| Compound | Space group | Functional | Density of states within about 0.2 eV of the Fermi level [states/eV per atom] |
|---|---|---|---|
| ZrNi$_{2}$P$_{2}$ | P$\bar{3}$m1 | r2SCAN+rVV10 | 0.713 |
| Ta$_{2}$VCo$_{2}$Cu | C2/m | HSEsol | 0.633 |